Simulation summary

crystal, space group, theory, remark, result
Er4Mg3Mo, I4/mmm, r²SCAN, 4f moments left out, maximum local moment m_max 1.77 μ_B; spontaneous magnetization 0.00 T; absolute value of the spin polarization at E_F 0.0 %; FM stabilisation energy against the most favourable competing order -10.8 meV per magnetic atom
BaPb3Bi4, P4/mmm, r2SCAN+rVV10, -, E_form -0.2 eV per atom